When Mn on Ga's site next to O on N's site in wurtzite GaN (P63mc) (charge 0, spin 5/2, about Cs symmetry, nucleus: Mn with 3 N at 2.05 Å and 1 O at 2.16 Å, part of the defect and with the most spin) is calculated with r²SCAN on HSE06 geometries (remark: not checked against measurements), the ⁵⁵Mn NQCC (eQV_zz/h) is 54.5 MHz.